Calculated properties

DFT (PBEsol) predicts that Na migration by the interstitial mechanism in diamond cubic Si (space group Fd-3m) (path: the lowest for long-range travel, charge +1) (remark: the same calculation in r2SCAN missed its lab check) has a ΔV$_m$ (> 0 if the migration barrier rises under compression) of 3.2 Å3, a biaxial strain sensitivity of the activation energy for migration, (001) plane, tension positive of -23 meV/%, a min. dE_m/dε over orientations (uniaxial stress ∥ [110], tensile ε > 0) of -47 meV/% and a maximum strain derivative of the migration barrier over orientations, uniaxial stress along [110] (tensile strain positive) of 26 meV/%.